{"formula": "4H-SiC", "sg": "#186", "case": "Mo_Si defect, 4H polytype, charge 0, spin 1, on the quasi-cubic site of Si, about C3v symmetry, nucleus: Si with 4 C at 1.87 to 1.90 Å, 3.04 Å from the atom with the most spin, mean of 3 alike", "xc": "HSE06", "remark": "the isotropic part lacks core polarization", "isotropic ²⁹Si hyperfine coupling a [MHz]": -28.0, "axial ²⁹Si hyperfine coupling b (A∥ = a + 2b) [MHz]": -1.51}